Calculated properties

Calculations on ordered Si<sub>0.5</sub>Ge<sub>0.5</sub> (space group P3m1) (under 6 GPa pressure) with GW (G0W0@PBEsol) yield a computed electronic band gap of 0.88 eV. Experimentally, Si0.5Ge0.5 (alloy, amorphous) has an optical gap of 1.43 eV (film, hydrogenated a-Si,Ge:H, about 50 at.% Ge, magnetron sputtered, Tauc plot).
With SG4, we obtain for VW<sub>2</sub>Si<sub>2</sub>Ge (space group Cmmm) an electronic DOS in a window of about ±0.2 eV centered on the Fermi energy of 0.667 states/eV per atom.
With PET-OMAD-S (machine-learned potential), we obtain for Mg<sub>4</sub>PbTe<sub>2</sub>SSe<sub>2</sub> (space group Cm) an average volume per atom of 23.4 Å^3/atom.
Calculations on ordered Mg<sub>0.5</sub>Hg<sub>0.5</sub>S (space group P-4m2) with DFT-PBEsol yield a hole effective mass (harmonic mean over directions) of 0.343 m0, a G<sub>H</sub> of 16.69 GPa, an E<sub>VRH</sub> of 45.73 GPa, a C11 of 90.11 GPa and a C12 of 38.84 GPa.
Calculations on Zn<sub>2</sub>Ti<sub>2</sub>C (space group R-3m) with LAK yield an electronic DOS in a window of about ±0.2 eV centered on the Fermi energy of 0.361 states/eV per atom.
With DFT-r2SCAN, we obtain for Au<sub>8</sub>FeMnSc<sub>2</sub> (space group I4/mmm) a lattice parameter along the a axis of 4.908 angstrom, a lattice parameter c of 17.38 angstrom, a crystal density of 14.10 g/cc and an average nearest-neighbour interatomic distance of 2.808 angstrom.
With DFT-r2SCAN, we obtain for RbNaMg2As2 (space group P4mm) (remark: without LO-TO splitting) a maximum zone-center phonon frequency (no LO-TO splitting) of 305 cm⁻¹.
Calculations on LiAg<sub>4</sub>I<sub>5</sub> (space group R-3m) with DFT-r2SCAN yield an enthalpy of formation of -0.61 eV per atom.
With DFT-HSE06, we obtain for LuTeCl (space group P4/nmm) a computed electronic band gap of 1.35 eV.
Calculations on Ga2AlInAs3Sb (space group Cm) (+2% biaxial strain in the (100) plane, other dimensions held) with HSEsol+SOC yield a computed E<sub>g</sub>^dir of 0.626 eV, an E<sub>strain</sub> of 10.22 meV/atom and a ⟨σ<sub>∥</sub>⟩ (tension positive) of 3.120 GPa.
Calculations on BeZn3Se3Te (space group R3m) with DFT-r2SCAN (remark: without LO-TO splitting) yield a maximum zone-center phonon frequency (no LO-TO splitting) of 482 cm⁻¹.
With DD-r2SCANH, we obtain for HfGeO4 (space group Cmmm) a computed electronic band gap of 4.21 eV.
Calculations on TlKCl<sub>4</sub> (space group I4<sub>1</sub>/a) with DFT-HSE06 yield a computed electronic band gap of 3.67 eV.
Calculations on CuCaAs (space group P6<sub>3</sub>/mmc) with DFT-r2SCAN yield an enthalpy of formation of -0.95 eV per atom.
With vdW-DF3-opt1, we obtain for ZrSe<sub>2</sub> (space group R-3m) an average volume per atom of 25.6 Å^3/atom.
Calculations on In<sub>2</sub>Zn (space group Cmmm) (in the MgIn<sub>2</sub> lattice) with HISS yield an electronic DOS in a window of about ±0.2 eV centered on the Fermi energy of 0.374 states/eV per atom.
Calculations on Zn<sub>7</sub>S<sub>6</sub>Te (space group Imm2) with DFT-r2SCAN yield an average volume per atom of 20.7 Å^3/atom.
With EAM (force field), we obtain for D022 Pd<sub>3</sub>Ta (uniaxially strained by +2.4% along [100]) a frequency of the lowest Γ-point optical mode (negative values denote imaginary frequencies) of 90.13 cm⁻¹.
With MACE-MPA-0 (machine-learned potential), we obtain for AuY<sub>2</sub>O<sub>2</sub> (space group I4/mmm) a frequency of the lowest Γ-point optical mode (negative values denote imaginary frequencies) of 29.83 cm⁻¹.
Calculations on TiZnO<sub>3</sub> (space group P-1) (+2% biaxial strain in (001), no Poisson relaxation) with DFT (LDA) yield a computed electronic band gap of 3.06 eV. As measured, unstrained TiZnO3 (R-3) has a band gap of 3.06 eV.
With WC, we obtain for MoCd4 (space group Im-3m) an electronic DOS in a window of about ±0.2 eV centered on the Fermi energy of 0.709 states/eV per atom, a spin polarisation near the Fermi level of -45.20 % and a maximum spin magnetic moment on a single atom of 1.714 Bohr magnetons.
With DFT (LDA), we obtain for ordered Si<sub>0.75</sub>Ge<sub>0.25</sub>S<sub>2</sub> (space group I-42m) an average volume per atom of 19.9 Å^3/atom.
Calculations on Ga<sub>2</sub>Ca<sub>3</sub>As<sub>4</sub> (space group C2/c) with GW (G0W0@r2SCAN) yield a computed electronic band gap of 1.44 eV.
With DFT-PBEsol, we obtain for CdAs<sub>2</sub> (space group I4<sub>1</sub>22) (biaxially strained by -3% in the (001) plane) a lattice parameter along the a axis of 7.721 angstrom, a lattice parameter c of 4.797 angstrom, a crystal density of 6.092 g/cc, an average nearest-neighbour interatomic distance of 2.527 angstrom, a shortest center-to-vertex distance in the As coordination polyhedron of 2.454 angstrom and a longest center-to-vertex distance in the As coordination polyhedron of 2.671 angstrom. In experiments on unstrained CdAs2 (I4122), a = 7.95, c = 4.67 Å (powder, X-ray diffraction). In experiments on unstrained CdAs2 (tetragonal, I4122), the density is 5.64 g/cm³.
Calculations on SnGe<sub>5</sub> (space group Imm2) with DFT-r2SCAN yield a lattice parameter along the a axis of 4.117 angstrom, a cell length b of 12.36 angstrom, a lattice parameter c of 5.835 angstrom, a crystal density of 5.392 g/cc and an average nearest-neighbour interatomic distance of 2.486 angstrom.
With DFT-r2SCAN, we obtain for Y2Zn3Al (space group Cm) an average volume per atom of 20.0 Å^3/atom.
With DFT (LDA), we obtain for NbIr (space group P4/mmm) (-0.5% uniaxial strain along [100]) (remark: without LO-TO splitting) a maximum zone-center phonon frequency (no LO-TO splitting) of 212 cm⁻¹.
Calculations on AgSCO3F3 (space group R-3) with HSE06+D3(BJ) yield a computed electronic band gap of 4.69 eV.
With PET-MAD-S 1.6 (machine-learned potential), we obtain for InTl<sub>2</sub>Sc<sub>3</sub>Se<sub>6</sub> (space group C2/m) a G<sub>H</sub> of 27.95 GPa, an E<sub>VRH</sub> of 69.33 GPa, a Poisson's ratio (Voigt–Reuss–Hill average) of 0.240, a polycrystalline longitudinal sound velocity of 3.682 km/s, a v<sub>t</sub> (polycrystal) of 2.153 km/s and a Debye characteristic temperature from elastic data of 240.0 K.
Calculations on Ge<sub>2</sub>Sn<sub>4</sub>SiC (space group Amm2) (uniaxially strained by +0.8% along [100]) with r2SCAN+D3(BJ)-ATM yield an average volume per atom of 24.9 Å^3/atom.
With DFT-PBEsol, we obtain for ZnInPt<sub>2</sub> (space group Pmmm) (remark: doubtful) an avg. Fermi velocity v<sub>F</sub> of 8.645 10⁵ m/s.
With r2SCAN+SOC, we obtain for GaIrMgSr (space group R3m) (in the SrMgNiGa lattice) an electronic DOS in a window of about ±0.2 eV centered on the Fermi energy of 0.519 states/eV per atom.